Simulation summary

formula, symmetry, case, method, remark, γ_surf [J/m²], expt.
GeO4Si, I4_1md, "(110) slab, 6.5 Å film", SCAN, doubtful: it includes the strain energy of another functional's geometry, 1.27, -
NaCl-type barium monoxide, -, "(001) slab, 16.8 Å film", DFT (PBEsol), -, 0.37, -
TiTaGe2Si2, C2, "(100) surface, 6.5 Å film", DFT (PBE), -, 1.68, -
wolframite nickel(II) tungstate, -, "(001) slab, 7.3 Å film", DFT-LDA, -, 1.64, -
BrC2Y3, P-3m1, "(11-20) slab, 7.2 Å film", PET-OMat-S (machine-learned potential), -, 1.20, -
Ge2HfRu2Sr, Pmn2_1, "(100) slab, 8.8 Å film", PET-OMat-S (machine-learned potential), -, 1.05, -
MoNb2W, Cmmm, "(010) slab, 6.8 Å film", DFT (r2SCAN), doubtful: it includes the strain energy of another functional's geometry, 2.79, -
theta-CuGa2, -, "(001) slab, 5.8 Å film", DFT (PBE), doubtful: it includes the strain energy of another functional's geometry, 0.80, -
AsNbPTa, Pc, "(010) slab, 9.6 Å film", DFT (r2SCAN), -, 2.03, -
AlGaNP, P3m1, "(11-20) slab, 8.7 Å film", DFT (PBEsol), -, 0.47, -
niobium mononitride, I4_1md, "(110) slab, 6.2 Å film", DFT (PBE), -, 2.73, -
cubic calcium fluoride, -, "(311) slab, 9.7 Å film", DFT-LDA, -, 1.19, "CaF2 (fluorite, Fm-3m): surface energy = 0.45 J/m² (controlled cleavage)"